First-principles data

Crystal	Symmetry	Case	experiment	Theory	Remark	Result
Pd3Pt5	I4/mmm, tetragonal	-	-	PET-OMat-S (machine-learned potential)	-	arithmetic mean of the Voigt and Reuss shear moduli 44.14 GPa; E_Hill 123.9 GPa; maximum phonon frequency at Γ (simulation cell) 213.2 1/cm; ΔE_mix vs. Fm-3m Pt and Fm-3m Pd -44.50 meV per atom; ν_VRH 0.404; aggregate compressional wave velocity VP 3.961 km/s
CSi3	Cm, monoclinic	-	-	GFN1-xTB (tight binding)	-	cell volume per atom 16 A^3/atom
TaSiC2	P3m1, trigonal	neutral missing Ta atom (site 2 of 3), 36-atom cell, chemical potentials of the pure elements	-	PW91	doubtful: it includes the strain energy of another functional's geometry	formation enthalpy 3.6 eV
NiCuAl	Imm2, orthorhombic	(010) surface plane, 8.3 Å thick	-	r2SCAN	-	N(E) within ~0.2 eV of EF 0.487 states/eV per atom
Zr5C2N3	R-3m	-	-	PBE	-	N(E) within ~0.4 eV of EF 0.261 states/eV per atom
CdHgTe2	P1, triclinic	neutral missing Hg atom (2-fold site), 24-atom cell, chemical potentials of the pure elements	-	TPSS	doubtful: it includes the strain energy of another functional's geometry	formation enthalpy 0.8 eV
dhcp Co	-	(0001) surface plane, 14.1 Å thick	Co (phase not stated): mean surface energy = 1.95 J/m² (at melting point)	LDA	doubtful: it includes the strain energy of another functional's geometry	specific surface energy 2.6 J/m^2
TiP-type ZrAs	P63/mmc	neutral H interstitial, 32-atom cell, Zr-rich	-	PBE	-	formation enthalpy 0.7 eV
Pb3SeTe2	Immm, orthorhombic	-	-	PBEsol	-	cell volume per atom 32 A^3/atom
ZnS	P42/mnm, tetragonal	(001) surface plane, 7.6 Å thick	-	PBE	doubtful: it includes the strain energy of another functional's geometry	specific surface energy 0.5 J/m^2
LiI	Fm-3m	(001) surface, 8.9 Å film	-	PBEsol	-	average distance from each atom to its closest neighbor 2.887 angstrom; z_max − z_min of the slab's atomic positions 6.048 angstrom; smallest interatomic separation 2.811 angstrom
Sn2SiGe3	P3m1, trigonal	In substitutional on Sn (next to 4 Ge), on 1 of 8 sublattice sites	-	LDA	-	N(E) within ~0.4 eV of EF 0.137 states/eV per atom